tetragonal Sr4Mg3Al in P4/mmm, (110) face, 14.3 Å thin film by DFT-HSE06 → theoretical VBM–CBM gap 0.0 eV
orthorhombic Lu2ZrO5 in Cmcm, (001) face, 16.1 Å thin film by r2SCAN+D3(BJ) → surface energy per unit area 1.7 J/m2
NbTi2Sn2S10 in C2/m, sheet, 2 layers by rVV10 (remark: doubtful: the cells may differ in a second way, such as a distortion that only some of them made, so their differences needn't come from the stated change) → density of states N(E) averaged over approximately EF ± 0.2 eV 0.157 states/eV per atom
Sc6O4N in C2 by SevenNet-l3i5 (machine-learned potential) → average volume per atom 12 Å³/atom